Within HSE06 hybrid DFT, Cu_Ge in germanium-I (at the measured lattice, charge 0, spin 1/2, about Cs symmetry, nucleus: Ge with 4 Ge at 2.45 to 2.46 Å, 6.17 Å from the atom with the most spin, mean of 2 alike) (remark: probably depends on the cell's size; sensitive to the k-mesh; rough, as it's sensitive to the k-mesh; the isotropic part lacks core polarization) is found to have a ⁷³Ge isotropic HF parameter a of -3.31 MHz and an anisotropic ⁷³Ge hyperfine coupling constant b (A∥ = a + 2b) of -2.08 MHz.

The Va_O-Ga_Ge complex in argutite (germanium oxide) (charge 0, spin 1/2, about Cs symmetry, nucleus: Ge with 5 O at 1.79 to 1.85 Å, 3.63 Å from the atom with the most spin) was studied in HSE06 hybrid DFT (remark: this charge is never the stable one; the isotropic part lacks core polarization), where its ⁷³Ge isotropic HF parameter a equals -18.8 MHz and its anisotropic ⁷³Ge hyperfine coupling constant b (A∥ = a + 2b) equals -1.20 MHz.